Calculated properties

Compound & Space group & Functional & Bulk elastic modulus [GPa] \\
\hline
Pd$_4$AgAu$_3$ & R$\bar{3}$m, #166 & SevenNet-l3i5 (machine-learned potential) & 148 \\
SrLaAg2Sb2 & P-3m1 & GGA-PBEsol & 57 \\